First-principles data

polar orthorhombic (Pca21) ZrO2 with N on 1.56% of the anion sites and F on 1.56% of the anion sites, stress-free, Zr32O62NF cell, lowest unconstrained path found for polarization reversal in 32 formula units by DFT (LDA) (remark: not checked against measurements; its saddle is one of uniform reversal) -> energy barrier for polarization reversal 36.1 meV per formula unit
Pca2₁ HfO2 with 6.25% Y on cation sites, compensated by vacancies on 1.56% of O sites, biaxially strained (+1%) (001) film, single Hf30Y2O63 SQS, coherent polarization reversal, O-crossing path through Pbcm (cation planes traversed) by DFT (LDA) (remark: not checked against measurements) -> energy barrier for polarization reversal 161.8 meV per formula unit, energy offset of the reversed-polarization state from the starting state, without dopant migration 3.0 meV per formula unit, half the switched polarization along c 67.2 μC/cm²
polar orthorhombic (Pca21) ZrO2 with La on 6.25% of the cation sites and Ta on 6.25% of the cation sites, (001) film at 0% biaxial strain, one quasi-random Zr28La2Ta2O64 cell, lowest unconstrained path found for polarization reversal in 32 formula units by DFT-r2SCAN (remark: not checked against measurements) -> energy barrier for polarization reversal 17.7 meV per formula unit
orthorhombic Pca2_1 HfO2:Ca (3.12% of cation sites) with compensating vacancies on 1.56% and additional uncompensated vacancies on 3.12% of the O sites, at zero stress, one Hf31CaO61 SQS realization, spatially uniform switching, roles of polar and spacer layers exchanged by DFT (LDA) (remark: not checked against measurements) -> energy barrier for polarization reversal 64.7 meV per formula unit, energy offset of the reversed-polarization state from the starting state, without dopant migration 29.6 meV per formula unit, half the switched polarization along c 54.0 μC/cm²
polar Pca2₁ HfO2 with cation-site Gd and anion-site F fractions of 12.5% and 6.25% respectively, zero external stress, single Hf28Gd4O60F4 SQS cell, lowest-lying free (unconstrained) switching path found, 32-f.u. cell by DFT (LDA) (remark: not checked against measurements) -> energy barrier for polarization reversal 59.3 meV per formula unit
calcium- and silicon-codoped wurtzite AlN, with 16.7% and 16.7% of cation sites occupied, respectively, (0001) epitaxial film, -3% biaxial strain, alloy modeled by one Al32Ca8Si8N48 SQS, polarization reversal of 48 formula units along the lowest path found without constraints by r²SCAN+rVV10 (remark: not checked against measurements) -> energy barrier for polarization reversal 70.8 meV per formula unit
polar o-Hf0.5Zr0.5O2 with 6.25% of the cations replaced by Sn, biaxially strained (0%) (001) film, single Hf15Zr15Sn2O64 SQS, coherent polarization reversal, O-crossing path through Pbcm (cation planes traversed) by DFT-r2SCAN (remark: not checked against measurements) -> energy barrier for polarization reversal 164.6 meV per formula unit, energy offset of the reversed-polarization state from the starting state, without dopant migration 0.8 meV per formula unit, half the switched polarization along c 70.8 μC/cm²
Ba/Nb co-substituted Pca2₁ ZrO2 (Ba on 6.25% of cation sites, Nb on 12.5% of cation sites), zero external stress, single Zr26Nb4Ba2O64 SQS cell, lowest-lying free (unconstrained) switching path found, 32-f.u. cell by r²SCAN+rVV10 (remark: not checked against measurements) -> energy barrier for polarization reversal 7.6 meV per formula unit